Simulation summary

gaseous AsH2(OH), name: hydroxyarsine / ωB97M-V//ωB97X-D3(BJ) (remark: more diffuse functions might bind the anion more; the ion is at best metastable) / contribution of arsenic 4p atomic orbitals to the molecular orbital holding the excess electron in the relaxed anion 63 % / contribution of oxygen 2p atomic orbitals to the molecular orbital holding the excess electron in the relaxed anion 17 % / residual weight of the relaxed anion's extra-electron orbital after projecting out the occupied free-atom shells 15 % / RMS radius of the excess-electron orbital in the relaxed anion 2.5 Å
gaseous AsH2(OEt), name: ethoxyarsine / ωB97M-V//ωB97X-D3(BJ) (remark: the ion is at best metastable) / contribution of arsenic 4p atomic orbitals to the molecular orbital holding the excess electron in the relaxed anion 67 % / contribution of oxygen 2p atomic orbitals to the molecular orbital holding the excess electron in the relaxed anion 18 % / residual weight of the relaxed anion's extra-electron orbital after projecting out the occupied free-atom shells 8 % / RMS radius of the excess-electron orbital in the relaxed anion 2.2 Å
gaseous AsH(NH2), name: amidohydridoarsenic / ωB97M-V//ωB97X-D3(BJ) / contribution of arsenic 4p atomic orbitals to the molecular orbital holding the excess electron in the relaxed anion 97 % / RMS radius of the excess-electron orbital in the relaxed anion 1.8 Å
gaseous As(SH), name: (sulfanyl)arsenic / ωB97M-V//ωB97X-D3(BJ) / contribution of arsenic 4p atomic orbitals to the molecular orbital holding the excess electron in the relaxed anion 94 % / RMS radius of the excess-electron orbital in the relaxed anion 1.8 Å
gaseous AsH(OH), name: hydrido(hydroxo)arsenic / ωB97M-V//ωB97X-D3(BJ) / contribution of arsenic 4p atomic orbitals to the molecular orbital holding the excess electron in the relaxed anion 95 % / RMS radius of the excess-electron orbital in the relaxed anion 1.8 Å
gaseous AsH2(OtBu), name: (tert-butoxy)arsine / ωB97M-V//ωB97X-D3(BJ) (remark: the ion is at best metastable) / contribution of arsenic 4p atomic orbitals to the molecular orbital holding the excess electron in the relaxed anion 67 % / contribution of oxygen 2p atomic orbitals to the molecular orbital holding the excess electron in the relaxed anion 21 % / residual weight of the relaxed anion's extra-electron orbital after projecting out the occupied free-atom shells 5 % / RMS radius of the excess-electron orbital in the relaxed anion 2.2 Å
gaseous As(NMe2), name: (dimethylamido)arsenic / ωB97M-V//ωB97X-D3(BJ) / contribution of arsenic 4p atomic orbitals to the molecular orbital holding the excess electron in the relaxed anion 95 % / RMS radius of the excess-electron orbital in the relaxed anion 1.9 Å
gaseous AsOCl, name: chlorooxoarsenic / ωB97M-V//ωB97X-D3(BJ) / contribution of arsenic 4p atomic orbitals to the molecular orbital holding the excess electron in the relaxed anion 68 % / contribution of oxygen 2p atomic orbitals to the molecular orbital holding the excess electron in the relaxed anion 24 % / contribution of chlorine 3p atomic orbitals to the molecular orbital holding the excess electron in the relaxed anion 5 % / RMS radius of the excess-electron orbital in the relaxed anion 1.8 Å